Calculated properties

| Compound | System | Theory | Remark | F 1s XPS chemical shift referenced to the F atom bonded to Mo in the free MoF6 molecule [eV] | Screening term in ΔEB(F 1s) relative to Mo-bound F in MoF6(g) [eV] |
|---|---|---|---|---|---|
| hydroxylated alpha-phase Al2O3 (0001) with 15.3 × 10¹⁴ bridging OH groups per cm² | F atom (bonded to Mo) of intact adsorbed MoF6, coverage 0.73 per nm² | r2SCAN ΔSCF on r2SCAN+rVV10 geometries | not checked against measurements; a bond of the surface opens; less sure, as electrons probably drifted into a level that the hole pulls down; a charge-transfer final state, so the main line may lie higher | -3.78 | -1.59 |